Simulation summary

Task: estimate the r²SCAN+rVV10 result for K2S(110) [Fm-3m] covered by RuAl(110) [Pm-3m].
Answer: minimum interfacial distance 2.50 Å and dipole potential step across the interface 3.17 eV